Simulation summary

MnIr₇ (space group #225) was studied in r²SCAN, where its real relative permittivity (n² − k²) at 633 nm equals -20 and its imaginary part of the relative permittivity at 633 nm equals 31.

Within r²SCAN, WMoCr (space group I4mm) is found to have a real relative permittivity (n² − k²) at 633 nm of 5.9 and an imaginary part of the relative permittivity at 633 nm of 31.

Y6Zn23 (space group Fm-3m) was studied in r²SCAN, where its real relative permittivity (n² − k²) at 633 nm equals -3.1 and its imaginary part of the relative permittivity at 633 nm equals 25.

Within r²SCAN, Sr2PtCu3Ge4 (space group P-4m2) is found to have a real relative permittivity (n² − k²) at 633 nm of -10 and an imaginary part of the relative permittivity at 633 nm of 9.8.

Y₃Pd₂Sn₄ (space group #12) was studied in r²SCAN, where its real relative permittivity (n² − k²) at 633 nm equals 4.4 and its imaginary part of the relative permittivity at 633 nm equals 16.

Y₂IrTe (space group #160) was studied in r2SCAN+rVV10, where its real relative permittivity (n² − k²) at 633 nm equals 6.8 and its imaginary part of the relative permittivity at 633 nm equals 10.

Zr₆AuAl (space group #123) was studied in r²SCAN, where its real relative permittivity (n² − k²) at 633 nm equals -8.1 and its imaginary part of the relative permittivity at 633 nm equals 21.

Within r²SCAN, AlB2-type BaGa2 (space group P6/mmm) is found to have a real relative permittivity (n² − k²) at 633 nm of 0.76 and an imaginary part of the relative permittivity at 633 nm of 5.4.

Within r²SCAN, SrAu₂Zn₂ (space group #139) is found to have a real relative permittivity (n² − k²) at 633 nm of -17 and an imaginary part of the relative permittivity at 633 nm of 17.

Y2RhGa3 (space group P63/mmc) was studied in r²SCAN, where its real relative permittivity (n² − k²) at 633 nm equals 6.1 and its imaginary part of the relative permittivity at 633 nm equals 23.

Within r²SCAN, V₃Rh₂ (space group #139) is found to have a real relative permittivity (n² − k²) at 633 nm of -4.9 and an imaginary part of the relative permittivity at 633 nm of 38.

CoZnGa (space group #47) was studied in r²SCAN, where its real relative permittivity (n² − k²) at 633 nm equals -1.8 and its imaginary part of the relative permittivity at 633 nm equals 13.